First-principles data

Formula	Symmetry	Theory	Remark	Energy relative to the I4/mmm phase [meV per atom]
copper	Cmcm	GFN1-xTB (tight binding)	-	27.93
Ta2O5	Pbam	r2SCAN meta-GGA	doubtful: it includes the strain energy of another functional's geometry	-60.32